First-principles data

[DFT-PBEsol] SnPdAu2 (space group I-4m2), silver replacing palladium (AgPd), 1 in 8 (remark: doubtful): density of states within about 0.4 eV of the Fermi energy = 0.432 states/eV per atom
[HSE03] Al3InZn4Sr2 (space group P-4m2), neutral interstitial aluminum (Al_{i}), 30-atom cell: density of states within about 0.4 eV of the Fermi energy = 0.291 states/eV per atom
[DFT (r2SCAN)] CuLaO3 (space group R-3c), manganese replacing copper (MnCu), 1 in 8: density of states within about 0.4 eV of the Fermi energy = 0.107 states/eV per atom, spin polarisation near the Fermi level = 43.96 %, net spin magnetization integrated over the cell = 1.994 μB, maximum site-projected spin moment = 2.718 μB
[DFT (r2SCAN)] Co9ThSi2 (space group I4_1/amd), neutral cobalt vacancy defect (VCo) (10-fold site), 24-atom cell: density of states within about 0.4 eV of the Fermi energy = 0.956 states/eV per atom, spin polarisation near the Fermi level = -47.96 %, maximum site-projected spin moment = 1.675 μB
[DFT (r2SCAN)] Y4GaTeSe2 (space group P2/m), neutral Se vacancy (site 2 of 2), 32-atom cell: density of states within about 0.4 eV of the Fermi energy = 0.401 states/eV per atom
[DFT-PBEsol] Sn3In3Y10 (space group P-62m), neutral indium vacancy defect (VIn), 32-atom cell: density of states within about 0.4 eV of the Fermi energy = 0.938 states/eV per atom
[EV93] IrY4Mg3 (space group P4/mmm), neutral yttrium-on-iridium antisite defect (YIr), 32-atom cell: density of states within about 0.4 eV of the Fermi energy = 0.926 states/eV per atom
[LDA (VWN)] B2 AlCo: density of states within about 0.4 eV of the Fermi energy = 0.502 states/eV per atom
[hybrid DFT (HSE06)] Cu3BaS3 (space group R-3), neutral sulfur-on-copper antisite defect (SCu), 28-atom cell: density of states within about 0.4 eV of the Fermi energy = 0.426 states/eV per atom
[DFT (LDA)] Cu4Ag3 (space group R3): density of states within about 0.4 eV of the Fermi energy = 0.287 states/eV per atom
[optB86b-vdW] ThCr2Si2-type Co2SrSi2, neutral cobalt vacancy defect (VCo), 25-atom cell: density of states within about 0.4 eV of the Fermi energy = 0.522 states/eV per atom
[WC] ZrNbMo (space group Imma), W substituting for Mo, 25% W: density of states within about 0.4 eV of the Fermi energy = 1.089 states/eV per atom
[DFT-PBEsol] AlPt5Mg4 (space group P4/mmm), gallium replacing aluminum (GaAl), 1 in 4: density of states within about 0.4 eV of the Fermi energy = 0.246 states/eV per atom
[DFT (r2SCAN)] Zr2Pt2GaAl (space group P-6m2), neutral Ga-on-Zr antisite, 36-atom cell (remark: doubtful: the cells may differ in a second way, such as a distortion that only some of them made, so their differences needn't come from the stated change): density of states within about 0.4 eV of the Fermi energy = 0.580 states/eV per atom
[DFT-PBEsol] Ga3Sc10Sb3 (space group P-62m), neutral scandium-on-gallium antisite defect (ScGa), 32-atom cell: density of states within about 0.4 eV of the Fermi energy = 0.929 states/eV per atom
[hybrid DFT (HSE06)] La6SbBi5 (space group C2/m), arsenic replacing bismuth (AsBi) (site 1 of 3), 1 in 15: density of states within about 0.4 eV of the Fermi energy = 0.112 states/eV per atom
[r2SCAN+SOC] Au2Mg2Ca (space group I4/mmm), cadmium replacing magnesium (CdMg), 1 in 10: density of states within about 0.4 eV of the Fermi energy = 0.407 states/eV per atom
[BEEF-vdW] AlAu (space group Pnma) (remark: doubtful: it relaxed to a cell whose proportions differ from the given one's by over 8%): density of states within about 0.4 eV of the Fermi energy = 0.258 states/eV per atom
[HSE12] AuAg2Sn (space group P4/mmm): density of states within about 0.4 eV of the Fermi energy = 0.243 states/eV per atom
[DFT-PBEsol] Pt3CoCa2Si4 (space group P-4m2), neutral silicon vacancy defect (VSi) (site 2 of 3), 30-atom cell: density of states within about 0.4 eV of the Fermi energy = 0.518 states/eV per atom, spin polarisation near the Fermi level = 5.26 %, maximum site-projected spin moment = 0.464 μB
[DFT (r2SCAN)] Al4CoRhRu2 (space group R3m), copper replacing ruthenium (CuRu) (8-fold site), 1 in 8: density of states within about 0.4 eV of the Fermi energy = 0.264 states/eV per atom, spin polarisation near the Fermi level = -8.88 %, maximum site-projected spin moment = 1.141 μB
[r2SCAN+rVV10] Zr2Y3N4 (space group P-3m1), niobium replacing zirconium (NbZr), 1 in 8: density of states within about 0.4 eV of the Fermi energy = 0.363 states/eV per atom
[MS-PBEl] Ag2PdPt5 (space group C2/m), neutral platinum vacancy defect (VPt) (next to 4 Pd and 8 Pt), 32-atom cell: density of states within about 0.4 eV of the Fermi energy = 1.137 states/eV per atom
[DFT-PBEsol] Ga3In5Ba2 (space group P-4m2): density of states within about 0.4 eV of the Fermi energy = 0.302 states/eV per atom
[BLYP] BaTiBi3 (space group P63/mmc), Rb substituting for Ba, 1 in 6: density of states within about 0.4 eV of the Fermi energy = 0.656 states/eV per atom
[mBEEF] Co3Fe2Ge (space group P-3m1), nickel replacing iron (NiFe) (site 2 of 3), 1 in 12: density of states within about 0.4 eV of the Fermi energy = 0.379 states/eV per atom, spin polarisation near the Fermi level = -16.20 %, net spin magnetization integrated over the cell = 61.38 μB, maximum site-projected spin moment = 3.068 μB
[DFT (r2SCAN)] AuPt3Sr2As4 (space group P-4m2), neutral strontium-on-gold antisite defect (SrAu), 40-atom cell: density of states within about 0.4 eV of the Fermi energy = 0.336 states/eV per atom
[r2SCAN+SOC] Sc4STe5 (space group P-1), arsenic replacing tellurium (AsTe) (site 1 of 3), 1 in 15: density of states within about 0.4 eV of the Fermi energy = 0.234 states/eV per atom
[GAM] Zn3Ni4Fe (space group P4/mmm), platinum replacing nickel (PtNi) (next to 4 Ni and 8 Zn), 25% Pt: density of states within about 0.4 eV of the Fermi energy = 0.530 states/eV per atom, spin polarisation near the Fermi level = -41.99 %, net spin magnetization integrated over the cell = 3.88 μB, maximum site-projected spin moment = 3.016 μB
[DFT (LDA)] Cu2PS4 (space group I-42m): density of states within about 0.4 eV of the Fermi energy = 0.678 states/eV per atom
[rVV10] Al3Ir (space group P6_3/mmc): density of states within about 0.4 eV of the Fermi energy = 0.230 states/eV per atom
[DFT-PBEsol] Ni3CuPdSc (space group R3m): density of states within about 0.4 eV of the Fermi energy = 1.182 states/eV per atom, ScPdNi4–ScPdCu4 mixing energy (F-43m endmembers as reference) = 3.617 meV per atom